- K1 O8 P2 Ru1 [P-1, #2]: r2SCAN K 3p orbital occupancy per atom 6.0, normalized first moment of the occupied K 3p projected density of states about the VBM -10.70 eV, Ru 4d orbital occupancy per atom 5.6, normalized first moment of the occupied Ru 4d projected density of states about the VBM -4.29 eV, P 3p orbital occupancy per atom 1.1, normalized first moment of the occupied P 3p projected density of states about the VBM -5.19 eV
- Sc6BiSb3As2 [C2/m]: r2SCAN wavelength of the reflectance dip 540 nm, reflectivity at the dip wavelength 41 %
- LaBO3 [Pnma]: r2SCAN energy above the convex hull 0.0 meV per atom, cohesive energy (E_coh) 7.07 eV atom⁻¹, D_calc 5.30 g/cm³; vs observed: LaBO3 (high-temperature monoclinic, P21/m): density = 5.12 g/cm³ (X-ray density)
- RbLuP2O7 [P21/c]: r2SCAN cell volume per atom 15.7 Å³ per atom